Calculated properties

crystal  space group  case  method  remark  surface energy [J/m2]
C18H6Ca3O12  R-3  (01-15) surface, ending in O (out of CO3) over CO2 (out of CO3), H and HC3O  r²SCAN+rVV10  -  0.44
YNiPb (100) surface  Pnma  Y termination above NiPb  r2SCAN  -  1.24
Bi(TeO3)I (210) surface  P21/c  Bi termination above BiTeO2  r²SCAN+rVV10  -  0.42
phase III TlNO3 (100) surface  -  O termination above O and NO2  r2SCAN  -  0.19
Li2MoO4 (21-31) surface  R-3  Li termination above Li and O  r2SCAN  -  0.42
NdAgPb  P63mc  (10-10) surface, ending in AgPb over 2 Nd  r2SCAN  -  1.18
tetragonal KHF2 (101) surface  -  half a plane of K termination above F  r2SCAN  -  0.34
MnInO3 (10-11) surface  P63/mmc  half a plane of In termination above 2 O  r²SCAN+U  -  1.28
tetragonal V2O(PO4)  -  (101) surface, half a plane of V termination above O  r2SCAN  -  1.81
IrSiTe (100) surface  P21/c  Te termination above Ir  r2SCAN  -  0.80
Y5ScMg4 (101) surface  P4/mmm  0.5 Mg (out of YMg) termination above YMg0.5 (out of YMg), YMg and YSc  r2SCAN  -  1.06
Zr8C3N2 (221) surface  C2/m  Zr8C3N2 termination above Zr8C3N2  r2SCAN  -  1.80
CoSn-type NiIn (10-11) surface  -  half a plane of Ni termination above In  r2SCAN  -  1.44
Ni7PdSi8  P-1  (010) surface, ending in Ni over Si and Ni  r2SCAN  -  1.86
Ca10Si6F (001) surface  I-42m  half a plane of Si2F termination above 2 Ca  r2SCAN  -  0.92
CaPd2F11  I4/mcm  (112) surface, ending in F over 2 F, 2 F and Pd  r2SCAN  The work function lies outside the usual range, so it may be wrong  0.20
ZrCuSiAs-type LaZnAsO (100) surface  P4/nmm  LaZnAsO termination above LaZnAsO  r2SCAN  -  0.92
double perovskite Ca2FeOsO6 (10-1) surface  P21/c  half a plane of O termination above half a plane of O, O, Ca2FeOs, O, 2 O, 2 O and O  r²SCAN+U  -  1.40
SbPO4 (101) surface  P21/m  O termination above O and P  r²SCAN+rVV10  -  0.75
Sc5Ge3S (0001) surface  P63/mcm  half a plane of Sc2S termination above Sc3Ge3  r2SCAN  -  1.30
Y5Mg13Cu5  Cmcm  (010) surface, ending in 2 Mg over 2 Mg and 2 Mg  r2SCAN  -  0.92
EuIn2P2 (10-10) surface  P63/mmc  In (out of InP) termination above P (out of InP) and Eu  r²SCAN+rVV10  -  0.84
RhAuIn4  P4/mmm  (001) surface, ending in half a plane of Au over 2 In  r2SCAN  -  0.92
A15 Zr3Sn (211) surface  Pm-3n  Zr termination above ZrSn  r2SCAN  -  1.53
Pb3O4  P42/mbc  (100) surface, ending in Pb (out of PbO2) over 2 O (out of PbO2) and Pb  r2SCAN  -  0.33
AgPSe  Pnma  (011) surface, ending in AgP over Se  r2SCAN  -  0.26
Ti2P (10-10) surface  P-62m  Ti termination above P, Ti and Ti2P  r2SCAN  -  1.94
beta-ZnP2 (110) surface  -  2 Zn termination above ZnP  r2SCAN  -  0.62
CaTi5O11 (100) surface  Pnma  2 O termination above 2 Ti and 3 O  r2SCAN  -  1.25
BaCo2Ge2  I4/mmm  (001) surface, ending in half a plane of Ba over Ge  r2SCAN  -  0.82
CsTmZnTe3  Cmcm  (011) surface, ending in Zn over Te  r²SCAN+rVV10  -  0.41
BaF4 (011) surface  P21/m  half a plane of F termination above half a plane of F and F  r2SCAN  -  0.36